Simulation summary

bare θ-TaN(0001), ending in Ta, surface Ta atom (bonded to 3 N, and to Ru of the adsorbate; level with the adsorbate-free surface's top heavy atom; one of 3 alike) beside reacted RuO4 (split into Ru (on Ta) and 4 × O (on Ta)), θ = 1.12 nm⁻²
functional: PBEsol ΔSCF on r2SCAN+rVV10 geometries
remark: its lab check passed, but had no case like this; the surface is metastable, as it has a lower form; its calibration, in a metal, may not carry over; other products may be lower
core-level Ta 4f7/2 binding energy (from the Fermi level, calibrated to one measured line): 22.75 eV

hydroxylated rutile SnO2(110) with surface densities of 4.7 terminal and 4.7 bridging OH per nm², Cl atom (in Cl3Ti; bonded to Ti; accepting 2 H bonds from O) of the adsorbed product of the step O-H* + TiCl4 → O-TiCl3* + HCl, θ = 0.78 nm⁻²
functional: PBEsol ΔSCF on r2SCAN+rVV10 geometries
remark: not checked against measurements; the product may have lower forms
core-level Cl 2p3/2 binding-energy shift (relative to Cl bonded to Ti in gaseous TiCl4): -2.33 eV

isolated Ti adatom on free-standing 1H-phase monolayer MoS2 with one S vacancy in the top surface, strained biaxially by +4% (tensile)
functional: r2SCAN+rVV10
remark: not checked against measurements
barrier to pass through the sheet from where it lands (from above): 2.74 eV
barrier to pass through the sheet from where it lands (from below): 1.36 eV

reaction AlH3(N(CH3)3)* → AlH3* + N(CH3)3* on Al-terminated RuAl(100) precovered with 1.9 chd per nm², 1.61 nm² cell, chd: 1,3-cyclohexadiene
functional: rev-vdW-DF2
remark: this method missed its lab check on clean surfaces' barriers; only an estimate, as no saddle converged; the clean surface's cell may differ in width
energy of the transition state less that on the clean surface, both relative to the gas: 0.05 eV

BAs (F-43m) with O on 6.25% of the As sites (2.3×10²¹ cm⁻³), periodic array of neutral dopants, at the undoped r2SCAN lattice, site symmetry mm2, no spin-orbit coupling
functional: r2SCAN meta-GGA
remark: not checked against measurements
computed band gap of the undoped host: 1.368 eV
computed gap between the doped cell's filled and empty bands (at the sampled k-points): 0.200 eV

SiH3CH3(ads) on (Co,Si)-terminated CoSi(100) with preadsorbed Co (20.5 nm⁻²), slab cell with a surface area of 1.17 nm²
functional: RPBE//rev-vdW-DF2
remark: the same calculation in rev-vdW-DF2 missed its lab check on clean surfaces; a pose with a barely broken bond is lower; an adsorbed state may be short-lived; it may split as it lands
adsorption energy (negative if bound): -0.94 eV

ZB InP, platinum replacing indium, N↑ − N↓ equivalent to 3 μB at q = 0 and 2 μB at q = -1
functional: HISS
remark: the spin is unsure; such barriers missed their lab check, and real ones can be far lower
Marcus capture barrier (electron capture at charge 0): 0.34 eV
Marcus capture barrier (hole capture at charge -1): 0.60 eV

a-HfAl2O5, reaction Hf-O + NH3 → Hf-NH2 + H-O of one molecule with one Hf-O bond, site selected for a low-lying product state, Hf–O distance 1.96 Å, first shell of 6 O for the attacked Hf and 2 Hf for the leaving O, Hf–O–Hf = 139°
functional: r2SCAN+rVV10
remark: not checked against measurements; a learned potential made the glass; other bonds change too; the search is unsure in glasses with a metal
energy of the molecule beside the bond before it reacts (relative to the free gas and the empty glass): 0.84 eV

a shorted capacitor of polar (Pca21) Hf0.5Zr0.5O2 (111) between Pt(111) electrodes, 6 cation planes thick, ordered alloy, fcc Pt strained to fit the film, abrupt single-domain model, polarization counted from cubic fluorite, with Si in place of all the outermost cations at its top interface
functional: r2SCAN+rVV10
remark: not checked against measurements; an electrode reconstructed
voltage on the top electrode that makes both polarities equally stable (to first order): -1.65 V

aqueous conversion of [Zr(HPO4)2(OH)(H2O)2]⁻ (pentagonal bipyramidal, singlet, ligand bound by 4 phosphoryl O, protonated at phosphoryl O ×2) to [Zr(HPO4)2(OH)(H2O)3]⁻ (pentagonal bipyramidal, singlet, ligand bound by 3 phosphoryl O, protonated at phosphoryl O ×2), balanced by liquid water; ligand, in any protonation state: phosphate
functional: ωB97M-V/SMD//B3LYP-D4 with 12 explicit outer waters and a learned potential's vibrations
remark: not checked against measurements; unsure by about 10 kJ/mol
standard Gibbs energy change at 25 °C: 14.0 kJ/mol

reaction Mo(PF3)* → Mo* + PF3* on Mo/Si-terminated tetragonal MoSi2(110)
functional: optB88-vdW//rev-vdW-DF2
remark: the same calculation in rev-vdW-DF2 missed its lab check; a ligand is bound by another atom than usual; the saddle has no imaginary mode on a rigid slab
activation barrier from the adsorbed reactant: 0.18 eV

bare, unpassivated NiSi(010) (space group No. 62, Pnma setting, b shortest), N atom (in C2H6N; bonded to 2 C, and to Si of the surface) of reacted Sn(NMe2)4 (split into C6H18N3Sn (on Ni and Si) and C2H6N (on Si)), θ = 0.44 nm⁻²
functional: PBEsol ΔSCF on r2SCAN+rVV10 geometries
remark: its lab check passed, but had no case like this; the thin slab distorts; the surface is metastable, as it has a lower form; other products may be lower
core-level N 1s binding energy (from the Fermi level, calibrated to one measured line): 398.40 eV

h-BN (P63/mmc), C on B's site next to N on B's site, at the measured lattice, charge -1, C1 symmetry
functional: DFT (PBEsol)
remark: the structure may be metastable in r2SCAN
bond length C-N (the shortest at the defect): 1.295 Å
mean distance from N to 2 N neighbours (for the defect's N): 1.431 Å

amorphous indium gallium zinc oxide with an atomic ratio of In:Ga:Zn = 2:1:2, Ga atom (bonded to 4 O at 1.80 to 1.89 Å) (the 3rd highest in coupling of 3 such), defect-free quenched configuration #6
functional: r2SCAN with semicore states
remark: such values missed their lab check; a learned potential made the glass
quadrupole coupling C_Q of ⁷¹Ga: 11.6 MHz

Cu2Al3 (P-3m1)
functional: RPBE on rescaled r2SCAN geometries
bulk density of states at the Fermi level: 0.274 states/(eV atom)

elementary step HI* → H* + I* on O/Ru(0001) (O precoverage 11.8 nm⁻²), slab cell with a surface area of 1.02 nm²
functional: optB88-vdW//rev-vdW-DF2
remark: the same calculation in rev-vdW-DF2 missed its lab check on clean surfaces' barriers; the clean surface's value is doubtful; the saddle is mainly another motion than the bond's breaking
energy of the transition state less that on the clean surface, both relative to the gas: 0.42 eV

the reaction Al(CH3)* → Al* + CH3* on Al/Ni-terminated NiAl(110) precovered with 5.3 Al(CH3) per nm², 0.94 nm² cell
functional: harmonic transition-state theory on r2SCAN+rVV10//rev-vdW-DF2
remark: the same calculation in rev-vdW-DF2 missed its lab check on clean surfaces' barriers
log10 of the forward rate constant in s⁻¹ (200 °C): -10.1
log10 of the forward rate constant in s⁻¹ (300 °C): -6.2
log10 of the forward rate constant in s⁻¹ (400 °C): -3.4
log10 of the backward rate constant in s⁻¹ (300 °C, per site at unit coverages): 7.9

amorphous indium gallium zinc oxide with an atomic ratio of In:Ga:Zn = 1:4:1, O atom (of a hydroxyl; neighbours Ga at 1.87 Å (which has 4 O), In at 2.24 Å (6 O), Zn at 2.49 Å (4 O); H at 0.973 Å; 0.97 Å from the defect) at interstitial H (charge +1; as a hydroxyl; nearest metals Ga at 2.3 Å, Ga at 2.6 Å, In at 2.7 Å, Zn at 3.0 Å and Ga at 3.2 Å), smeared by 1 eV, energy axis anchored to the peak position measured for ZnO
functional: r2SCAN with half a core hole
remark: such values missed their lab check; a learned potential made the glass
onset of the O K-edge absorption (where the cross-section reaches 0.25 Mb): 534.34 eV
centroid of the O K-edge absorption (over 528 to 548 eV): 540.21 eV
peak energy of the O K-edge absorption (1st of 2 peaks): 536.5 eV
peak energy of the O K-edge absorption (2nd of 2 peaks): 539.8 eV

HfC (Fm-3m), molybdenum at an interstitial site
functional: r2SCAN meta-GGA
remark: not checked against measurements
solution energy (against bulk Mo): 9.76 eV

β-Ga2O3 (C2/m), C on O's site next to Ca on Ga's site, in its lowest form at each charge
functional: HSE06 hybrid DFT
remark: the pair may not be bound; not checked against measurements
relaxation volume (charge -2, Fermi level at the valence band top): 22.4 Å³
relaxation volume (charge -2, Fermi level at the conduction band bottom): 7.5 Å³

VN (P-6m2), Fe_i migration
functional: PBEsol on r2SCAN geometries
remark: not checked against measurements
migration barrier (in all three dimensions): 2.21 eV
solution energy at the highest saddle (against bulk Fe): 9.71 eV

zinc-blende Si0.5Ge0.5 (F-43m), yttrium replacing silicon, an ordered alloy, charge 0, spin 1/2, about Cs symmetry, nucleus: Si with 4 Ge at 2.38 to 2.41 Å, 5.28 Å from the atom with the most spin, mean of 2 alike
functional: HSE06 hybrid DFT
remark: sensitive to the k-mesh; the isotropic part lacks core polarization
isotropic ²⁹Si hyperfine coupling a: -4.90 MHz
axial ²⁹Si hyperfine coupling b (A∥ = a + 2b): -0.52 MHz

an extra Zr atom in amorphous Ti35Al15N50, relaxed from the largest voids, mean over sites
functional: PBEsol on r2SCAN geometries
remark: the same calculation in r2SCAN missed its lab check; a learned potential made the glass; the glass settled further at some sites; single hops understate the barrier to diffusion
barrier of the easiest single hop: 2.03 eV

Ru solute at the Σ = 7 (111) twist boundary in face-centred cubic Cu, number of solute atoms per unit GB area = 0.86 nm⁻²
functional: DFT (PBEsol)
remark: the same calculation in r2SCAN missed its lab check; the solute's site lies off the boundary plane
segregation energy from its most stable site in bulk Cu (negative if bound) (most stable site): 0.02 eV

HfSi growth by thermal ALD from sequential pulses of HfCl4 and SiH3CH3 on Si-terminated HfSi(210) (indexed with b < c < a), doses: 10 Pa for 2 s then 100 Pa for 10 s, with 5 s purges
functional: a mean-field microkinetic model on r2SCAN+rVV10//rev-vdW-DF2 (worse than guessing on published processes)
remark: this model missed its lab check; saturation is unsure, as dense layers rebuild the surface; no growth of HfSi, with solid SiC favoured; that may be false, as this functional puts deposition too far uphill
net Hf growth per cycle (400 °C): 0.00 atoms/nm²
net Si growth per cycle (400 °C): 0.00 atoms/nm²

free-standing (011) slab of polar orthorhombic (Pca21) ZrO2 with 8 cation layers, without surface passivation, polar axis along [001]
functional: r2SCAN+rVV10
remark: not checked against measurements; it may have no barrier to the lower form; only metastable
spacing between cation layers 1 and 2 (counted from the polarization's positive face): 1.342 Å
spacing between cation layers 2 and 3 (counted from the polarization's positive face): 2.065 Å
spacing between cation layers 3 and 4 (counted from the polarization's positive face): 1.692 Å
spacing between cation layers 4 and 5 (counted from the polarization's positive face): 2.069 Å
spacing between cation layers 5 and 6 (counted from the polarization's positive face): 1.494 Å
spacing between cation layers 6 and 7 (counted from the polarization's positive face): 2.072 Å

amorphous Al2O3 film on a monolayer of MoS2, O atom (bonded to 3 Al at 1.81 to 1.92 Å; 2.6 Å from the defect's centre; 3.2 Å into the amorphous Al2O3 from the interface) at an O dangling bond (backed by two Al) with F in place of the O (charge 0; 2.0 Å into the amorphous Al2O3 from the interface) in a stack
functional: PBEsol ΔSCF on HSE06+D3(BJ) geometries
remark: atoms' shifts narrowly missed their lab check; one small model of the interface
core-level O 1s binding-energy shift (relative to the mean line inside the amorphous Al2O3 without the defect): -0.84 eV
initial-state part of the O 1s shift (relative to the mean line inside the amorphous Al2O3 without the defect): -0.84 eV
final-state (screening) part of the O 1s shift (relative to the mean line inside the amorphous Al2O3 without the defect): 0.00 eV

rutile TiO2 (P42/mnm), ruthenium replacing titanium, 0 charge state, total spin 1, close to D2h
functional: r2SCAN on HSE06 geometries
net spin on all the O atoms: 0.53 electrons
net spin on all the Ru atoms: 1.43 electrons
net spin on all the Ti atoms: 0.04 electrons

interstitial H near the interface of amorphous HfO2 on amorphous SiO2, 4.0 Å into the amorphous HfO2 from interface 1, bonded to 1 O at charge +2, bonded to 3 Hf at charge -1
functional: HSE06 hybrid DFT
remark: one site in one model; its depth differs with its charge; this method missed its lab check
transition level above valence band of amorphous HfO2 (+1/-1): 3.95 eV
transition level below conduction band of amorphous HfO2 (+1/-1): 1.61 eV
transition level above valence band of amorphous SiO2 (+1/-1): 4.71 eV
transition level below conduction band of amorphous SiO2 (+1/-1): 2.76 eV

2H-MoS2 (P63/mmc), phosphorus–nitrogen complex (P_S–N_S), 2H polytype, at the measured lattice, charge 0, C3v symmetry, local vibrational mode: the highest of 2, 2-fold degenerate
functional: HSE06 hybrid DFT
remark: the structure may be metastable in r2SCAN
harmonic wavenumber: 668 cm-1

gaseous ZrCl3(OSiH3), name: trichloro(siloxo)zirconium
functional: binary-encounter-Bethe (BEB) theory on Hartree-Fock orbitals with an ωB97M-V threshold
remark: not checked against measurements
total electron-impact ionization cross section at 12 eV: 0.0723 Å²
total electron-impact ionization cross section at 15 eV: 1.64 Å²

HfO2 (Pca21), Sc on Hf's site next to Si on Hf's site, charge -2, spin 1/2, about C1 symmetry
functional: r2SCAN on HSE06 geometries
remark: the electron may be partly the host's own
net spin on all the Hf atoms: 0.05 electrons
net spin on all the O atoms: 0.34 electrons
net spin on all the Sc atoms: 0.01 electrons
net spin on all the Si atoms: 0.60 electrons